Simulation summary

Within r²SCAN, MgNbO3F (space group C2/m, No. 12) is found to have a distance to the next valence band of 0.09 eV. Within r²SCAN, GaTiVO6 (space group P4_2nm, No. 102) is found to have a distance to the next valence band of 0.27 eV. Within r²SCAN, Ti2O(PO4)2·H2O (space group P2_1, No. 4) is found to have a distance to the next valence band of 0.00 eV. Within r²SCAN+rVV10, BaAg2GeSe3S (space group Cm, No. 8) is found to have a distance to the next valence band of 1.37 eV. Zn2InGaO5 (space group Cm, No. 8) was studied in r²SCAN, where its distance to the next valence band equals 0.08 eV. Within r²SCAN, Cs2BaP2O7 (space group P21/c) is found to have a distance to the next valence band of 0.00 eV. Within r²SCAN, Sc3GaO6 (space group R-3, No. 148) is found to have a distance to the next valence band of 0.00 eV. MgInIO6 (space group P-31c, No. 163) was studied in r²SCAN, where its distance to the next valence band equals 0.00 eV. Within r²SCAN+rVV10, In4Br7 (space group C2/c) is found to have a distance to the next valence band of 0.00 eV. Within r²SCAN+rVV10, Sr3AsP2 (space group P-62m, No. 189) is found to have a distance to the next valence band of 0.00 eV. Within r²SCAN, ordered Na0.75Li0.25H (space group Cmmm, No. 65) is found to have a distance to the next valence band of 0.18 eV. Within r²SCAN, K3Ta(O2)4 (space group I-42m, No. 121) is found to have a distance to the next valence band of 0.10 eV. Within r²SCAN, LiCeF5 (space group I41/a) is found to have a distance to the next valence band of 0.00 eV. Rb2SiSe2S (space group C2/m, No. 12) was studied in r²SCAN+rVV10, where its distance to the next valence band equals 0.00 eV. Within r²SCAN+rVV10, C8H14O8 (space group P-1, No. 2) is found to have a distance to the next valence band of 0.02 eV. CuIn5Te8 (space group C2, No. 5) was studied in r²SCAN+rVV10, where its distance to the next valence band equals 0.01 eV.